Computed values

Co2Pt2GeSi3 (Pm) was studied in r²SCAN (remark: doubtful: it includes the strain energy of another functional's geometry), where its formation energy equals -0.5 eV per atom.

Within PET-OMat-S (machine-learned potential), a 2D slab of ordered Zr0.5Ti0.5Se2 (-0.8% in-plane biaxial strain) (remark: without LO-TO splitting) is found to have a highest zone-center phonon frequency of 281 cm⁻¹.

ScGaO3 (P6_3/mmc) (+2.4% biaxial strain parallel to (11-20)) was studied in HSE06, where its calculated band gap equals 4.5 eV.

Ba2PCl (R-3m) was studied in r²SCAN, where its calculated smallest direct gap equals 1.428 eV.

Within HSE06@PBE, hexagonal zinc(II) selenide (under biaxial strain of +2.4% in the (10-10) plane, other dimensions fixed) is found to have a calculated smallest direct gap of 1.849 eV. Experiment gives unstrained ZnSe (wurtzite, P63mc) a band gap of 2.83 eV.

Within r2SCAN+rVV10, PbSi4C4Sn (Imm2) is found to have a density of states within about 0.2 eV of the Fermi level of 0.156 states/eV per atom.

Within HSE06, Li2BaI4 (P-42m) is found to have a calculated smallest direct gap of 4.808 eV.

zinc-blende GaSb (F-43m) (+3% uniaxial strain along [001], other dimensions held) was studied in PBE+D3(BJ), where its calculated band gap equals 0.0 eV. In the lab, unstrained GaSb (zincblende, F-43m) shows a band gap of 0.75 eV (300 K, direct).

PrNi2Ge3 (I4/mmm) was studied in PBE, where its lattice constant a equals 4.158 Å and its lattice constant c equals 24.36 Å.

WVSe4 (P-3m1) was studied in PBE+D3(BJ), where its formation energy equals -0.6 eV per atom.

Within optB86b-vdW, ordered Sc0.5Al0.5N (P4/mmm) (+1.5% shear deformation between [100] and [001]) is found to have a hole mass (harmonic mean over directions) of 0.319 m_e, an energy relative to the unstrained cell of 1.419 meV/atom and a shear stress of 3.008 GPa.

Within SevenNet-l3i5 (machine-learned potential), BiSbO4 (Cmmm) is found to have a lowest optical phonon at the zone centre (negative if imaginary) of 91.14 cm⁻¹.

Pb2HfSnO6 (Fm-3m) was studied in revPBE, where its formation energy equals -1.8 eV per atom.

MnCoW2O8 (P2) (-2.25% [001] uniaxial strain) was studied in PBEsol, where its largest spin moment on one atom equals 4.090 μB, its energy relative to the unstrained cell equals 3.790 meV/atom and its uniaxial stress, positive in tension equals -4.779 GPa.

Ba4Fe2O7 (P21/c) was studied in r²SCAN, where its largest spin moment on one atom equals 3.890 μB.

ordered Zr0.5Ti0.5O2 (P-4m2) (at p = 5 GPa) was studied in PBEsol (remark: doubtful), where its mean electron effective mass equals 0.96 electron masses.